Calculated properties

Crystal; Space group; System; Functional; Remark; Result
CaSnS2; Cmmm, no. 65; -; PET-OMat-S (machine-learned potential); -; B0 55 GPa
ordered LuTa0.5Nb0.5O4; P2, no. 3; -1.5% axial strain in the [100] direction; GGA-PBE; doubtful; conduction-band effective mass 4.00 m_e
ordered Cd0.5Zn0.5Te; P3m1, no. 156; -; PET-OMat-S (machine-learned potential); -; "second-order elastic constant C44 14.56 GPa; polycrystalline Poisson's ratio ν (Hill average) 0.307; aggregate compressional wave velocity VP 3.295 km/s; speed of sound (shear waves, polycrystal) 1.740 km/s; Debye temperature from elastic constants 180.8 K"
Sr2TiIrO6; P4/mcc, no. 124; -; MACE-MPA-0 (machine-learned potential); -; volume 12 A^3/atom
ordered WS1.75Se0.25; P3m1, no. 156; +2.4% (0001) biaxial strain; GFN1-xTB (tight binding); -; calculated electronic band gap 0.7 eV
TiW; Pm-3m; +2.4% uniaxial strain along [111], other dimensions held; GGA-PBEsol; -; "electronic DOS in a window of about ±0.2 eV centered on the Fermi energy 1.663 states/eV per atom; average vF 4.467 10⁵ m/s; elastic strain energy 8.134 meV per atom; axial stress under uniaxial loading (tensile positive) 6.517 GPa"
TaNbCN; P3m1, no. 156; +0.75% axial strain in the [0001] direction; GGA-PBEsol; -; "electronic DOS in a window of about ±0.2 eV centered on the Fermi energy 0.589 states/eV per atom; average vF 3.788 10⁵ m/s; elastic strain energy 0.513 meV per atom; axial stress under uniaxial loading (tensile positive) 1.960 GPa"
RhCo; Fd-3m; -; r2SCAN meta-GGA; doubtful: it includes the strain energy of another functional's geometry; ΔEf 0.0 eV/atom
Cd5ZnS5Se; P3m1, no. 156; pressurized to 1.5 GPa; PET-OMAD-S (machine-learned potential); -; volume 24 A^3/atom
Ga5AlN6; P3m1; -0.5% biaxial strain in the (0001) plane; PET-OMat-S+D3(BJ) (machine-learned potential); -; volume 11 A^3/atom
Ag2TaNbO6; R3; -; HSE06@PBE; -; calculated electronic band gap 3.6 eV
SrPd2As2; I4/mmm, no. 139; -; r2SCAN meta-GGA; -; ΔEf -0.8 eV/atom